Simulation summary

## gas-phase dissociative electron attachment e⁻ + EtC≡CEt → CH3CH2CCCH2CH2 + H⁻, parent molecule: 3-hexyne
ωB97M-V//ωB97X-D3(BJ) results
remark: not checked against measurements
minimum energy thermochemically required for the reaction at 0 K: 3.55 eV

## Rh adatom on Ru(10-10)
transition-state theory on r²SCAN+rVV10 with PBEsol's prefactor results
remark: this method missed its lab check on barriers; the slab's magnetism may be an artefact
Γ_hop per path in the easiest direction at 25 °C: 15000 s⁻¹
Γ_hop per path in the easiest direction at 100 °C: 820000 s⁻¹
Γ_hop per path in the easiest direction at 250 °C: 7.9e+07 s⁻¹
Γ_hop per path in the easiest direction at 400 °C: 9.9e+08 s⁻¹

## polar dissociation of an isolated SiCl2(OH2) molecule to SiCl(OH2)⁺ and Cl⁻ by electron impact
ωB97M-V//ωB97X-D3(BJ) results
remark: not checked against measurements
minimum energy thermochemically required for the reaction at 0 K: 7.06 eV

## low-cristobalite SiO2(101) with single (non-geminal) silanols at an areal density of 4.9 nm⁻², ordered monolayer of the silanetriol C11H24O3Si (O-H* + R-Si(OH)3 → O-Si(OH)2R* + H2O, R = undec-10-enyl), 4.9 molecules/nm², 2 per cell
rev-vdW-DF2 results
remark: this kind of calculation missed its lab check; such tilts were far too large; the silanes aren't cross-linked
average chain tilt angle with respect to the surface normal: 24.5 °

## amorphous In-Ga-Zn-O (In:Ga:Zn = 1:3:2), O atom (bonded to 2 Ga and 1 Zn; 3.52 Å from the defect) at an O vacancy holding one H (charge +1; as H on metal; the missing O was bonded to 1 In, 1 Ga and 1 Zn; nearest metals Zn at 1.8 Å, In at 2.2 Å, Ga at 2.7 Å, Zn at 3.3 Å and Zn at 3.7 Å)
DFT (r2SCAN) results
remark: not checked against measurements; a learned potential made the glass; without the cell's charged background, about 0.2 eV higher per unit of positive charge; with the core hole its sign may differ
O 1s BE shift (initial state only) vs. mean O BE of the defect-free film: -0.09 eV
O 1s binding energy shift in the initial-state approximation, relative to the same atom without the defect: 0.03 eV

## clean Cu(111), reaction imidazole → C3H3N2* + H* (by C-H scission), 0.88 nm² supercell, gas pressure 10 Pa
transition-state theory on optB88-vdW//r²SCAN+rVV10 results
remark: r2SCAN+rVV10 missed its lab check on sticking probabilities
Arrhenius activation energy of the surface reaction starting from the adsorbed state at 250 °C: 1.12 eV
decadic logarithm of the rate coefficient in s⁻¹ for reaction out of the adsorbed state at 250 °C: 1.7
base-10 logarithm of the reverse rate coefficient in s⁻¹ at 250 °C: 4.3
lg of the reactive collision probability at the surface at 250 °C: -7.5

## gas-phase reaction SnH3(SMe) → SnH2 + MeSH
CCSD(T)//PBE0-D3(BJ) results
remark: not checked against measurements
ΔH_298K for the reaction: 121.9 kJ mol⁻¹

## rearranged OH-terminated amorphous Al2O3 after adsorption of 1.8 HF/nm², lateral cell area of 1.11 nm²
r²SCAN+rVV10 results
remark: a rebuilt layer, which a real surface needn't reach; from a provisional projection; one patch of a glass that a learned potential made
average F–Al ICOHP of added F bonded to 1 Al: -7.31 eV
average covalent bond order ICOBI between F and Al for newly added F bonded to 1 Al: 0.59

## non-crystalline InGaZnO4, O atom (bonded to 1 In, 1 Ga and 1 Zn; 3.09 Å from the defect) at interstitial H (charge +1; as a hydroxyl; nearest metals Zn at 2.3 Å, Ga at 2.4 Å, Zn at 2.8 Å, In at 3.0 Å and Ga at 3.1 Å)
LAK on r²SCAN geometries results
remark: such values missed their lab check; a learned potential made the glass; the structure isn't a minimum in HSE06; includes a lasting rearrangement of the glass
¹⁷O NMR quadrupolar coupling parameter C_Q: 4.72 MHz

## SrCu2Si2 (I4/mmm)
DFT (r2SCAN) results
remark: not checked against measurements
aa component of the squared intraband plasma frequency, (ħω_p,aa)²: 29.7 eV²
squared Drude plasma frequency (ħω_p)² along c: 42.3 eV²

## freestanding anatase (I41/amd) TiO2 (100) slab with 6 cation layers, before adsorption
r²SCAN+rVV10 results
remark: not checked against measurements
separation of cation layers 1 and 2 (layer 1 outermost, mean of the two faces): 1.585 Å
separation of cation layers 2 and 3 (layer 1 outermost, mean of the two faces): 2.159 Å
separation of cation layers 3 and 4 (layer 1 outermost, mean of the two faces): 1.654 Å

## gaseous RuOF4
r²SCAN-D4//ωB97X-D3(BJ) results
ΔE_ST (triplet minus singlet): 12.0 kJ mol⁻¹

## pristine CoSi2(111) terminated by a complete Si–Co–Si triple layer, Si atom (in SiH3; bonded to 3 H, and to Co of the surface) of reacted SiH4 (split into SiH3 (on Co) and H (on Co and Si)), coverage 0.91 × 10¹⁴ cm⁻²
r²SCAN+rVV10 results
remark: other products may be lower
shortest Si–H bond length: 1.49 Å
longest Si–H bond length: 1.50 Å
silicon–cobalt bond distance to the surface: 2.36 Å
height along the surface normal, measured from the adsorbate-free slab's topmost heavy atom: 1.9 Å

## freestanding MgO thin film with (100) surfaces and 8 cation layers derived from the Fm-3m rocksalt structure, before adsorption
r²SCAN+rVV10 results
remark: the same calculation in HSE06 missed its lab check; the k-mesh can miss a band edge
ionization energy (IE) from the bulk VBM to the mean vacuum level of the two faces: 5.46 eV

## free pair of neutral indium and lutetium atoms, lowest electronic state found, head-on collision, vs. center-of-mass energy
scalar-relativistic ωB97M-V results
remark: not checked against measurements
distance of closest approach r_0 at E = 1000 eV: 0.728 Å
distance of closest approach r_0 at E = 3000 eV: 0.536 Å

## 4H-SiC(000-1), with one H on each top C atom, band of the C-H stretch of CH bonded to three Si (12 modes per cell), 1.0 nm² cell
DFT (PBEsol) results
remark: not checked against measurements; rough, from few k-points
integrated IR absorption intensity per cell, summed over both in-plane polarisations: 0.0 km/mol